Computed values

Compound & Space group & observed & Method & Remark & Result \\
\hline
Tm$_{2}$ZnS$_{4}$ & Pnma, orthorhombic & band gap 3.6 eV (olivine type) & HSE06 & 4f levels left out & calculated least direct gap 3.37 eV; calculated band gap with spin-orbit coupling 3.32 eV \\
Ga$_{2}$TeS$_{2}$ & Cc, monoclinic & - & HSE06 & - & calculated least direct gap 1.54 eV; calculated band gap with spin-orbit coupling 1.51 eV \\
RhSbAs & P21/c & band gap 0.4 eV (ceramic, 300 to 500 K, approximate thermal gap, sintered sample, resistivity vs temperature) & HSE06 & - & calculated least direct gap 0.75 eV \\
Yb3Fe5O12 & Ia-3d & - & HSE06 & - & calculated least direct gap 3.37 eV \\
HfGeTe$_{3}$ & Pnma, orthorhombic & - & HSE06 & - & calculated least direct gap 0.55 eV \\
In$_{4}$As$_{3}$P & P$\bar{4}$3m, cubic & - & HSE06 & - & calculated least direct gap 0.66 eV \\
n = 3 Ruddlesden-Popper Ca$_{4}$Ti$_{3}$O$_{10}$ & - & - & HSE06 & - & calculated least direct gap 4.10 eV; density 3.90 g/cm³; energy above competing phases 17 meV/atom \\
Tl$_{2}$ZnCl$_{8}$ & C2/m, monoclinic & - & HSE06 & - & calculated least direct gap 3.08 eV; calculated band gap with spin-orbit coupling 2.99 eV \\